First-principles data

When ScGeTe3 (P-31m) (cell parameters taken from ScSiTe3) is calculated with rVV10, the theoretical smallest direct gap is 0.676 eV.
When ScNb2Zn (P4/mmm) is calculated with r2SCAN, the density of states within about 0.2 eV of the Fermi level is 1.083 states/eV per atom, the Drude plasma energy (mean over directions) is 4.841 eV, the Drude plasma energy (in the basal plane) is 5.300 eV, the Drude plasma energy (along c) is 3.761 eV, the resistivity times mean free path, ρλ (mean over directions) is 8.627 10⁻¹⁶ Ω m² and the resistivity times mean free path, ρλ (in the basal plane) is 7.260 10⁻¹⁶ Ω m².
When CdPtSn2O6 (Cmmm) (under 3 GPa) is calculated with HSE06, the volume is 12.3 Å³/atom.
When Cd3Zn4Te7 (R3m) is calculated with PBEsol, the formation energy is -0.37 eV/atom.
We ran r2SCAN on Ga3AlN2As2 (R3m) (cell parameters taken from Ga3AlN2P2) and found that its mean distance to the nearest neighbour is 2.037 Å and its mean distance from the As site to its 4 nearest neighbours is 2.310 Å.
We ran PET-OMAD-S+D3(BJ) (machine-learned potential) on Ca2CuO2I (R-3m) and found that its elastic constant C44 is 21.71 GPa, its Poisson's ratio (Hill average) is 0.299, its longitudinal speed of sound in a polycrystal is 4.718 km/s, its transverse speed of sound in a polycrystal is 2.526 km/s and its elastic Debye temperature is 313.2 K.
When W3Mn (Cmmm) is calculated with HSE03, the theoretical band gap is 0.00 eV.
We ran PET-OMAD-S (machine-learned potential) on vanadium diphosphide (C2/m) and found that its lowest optical phonon at the zone centre (negative if imaginary) is 225.3 cm⁻¹.
When IrPdSi2 (Pmn21) is calculated with PBEsol, the phonon-limited resistivity at 300 K is 52.8 μΩ cm.
We ran PBEsol on NbMo2Ru (Ama2) (remark: doubtful) and found that its electron-phonon coupling constant λ is 1.372 and its electrons' mean free path at 300 K is 1.377 nm.
When AgCa2Br5 (C2/c) is calculated with HSE06, the theoretical smallest direct gap is 3.475 eV.
We ran r²SCAN+D4 on Ca2CdI6 (P-31m) and found that its hole mass (harmonic mean over directions) is 0.782 m_e.